Simulation summary

| crystal | space group | theory | permittivity at 633 nm (ε1) | permittivity at 633 nm (ε2) |
|---|---|---|---|---|
| orthorhombic Ba3Pd2Au3 | Cmcm | r2SCAN | 0.22 | 10 |
| tetragonal BaPd4In4 | I4/m | r2SCAN | -5.3 | 8.8 |
| rhombohedral ordered PtTe0.5Se0.5 | R3m | r2SCAN+rVV10 | 2.5 | 23 |
| tetragonal Y2Pt3ZnGe4 | P-4m2 | r2SCAN | 1.6 | 13 |
| rhombohedral Zr2PtZn16 | R3m | r2SCAN | 0.87 | 21 |
| tetragonal Ti3Se2 | I4/mmm | r2SCAN+rVV10 | 7.7 | 13 |
| tetragonal PdPt7Bi2P2 | I4/mmm | r2SCAN | -9.3 | 19 |
| tetragonal FeNiRh2 | P4/mmm | r2SCAN | -12 | 36 |
| Sc2PdSe | Cmcm | r2SCAN | 0.24 | 10 |
| Sc3Ir2PdSn3 | P-62m | r2SCAN | 8.0 | 18 |
| orthorhombic V2Ru5P | Pbam | r2SCAN | 13 | 48 |
| monoclinic Pd4PtBi | C2/m | r2SCAN | -10 | 25 |